First-principles data

- bare ruthenium(0001), bis(ethylcyclopentadienyl)ruthenium adsorbed on a full inhibitor layer of thiophene (bound by thiophene → C4H4S*; 2.5 per nm²), less one molecule per cell,, 1.57 nm² cell: r²SCAN+rVV10 shortest distance from the molecule's H to the surface's Ru 2.83 angstrom, z(Ru, precursor) − z(top heavy atom, undisturbed layer) 3.0 angstrom, q_Bader of the adsorbed molecule -0.06 e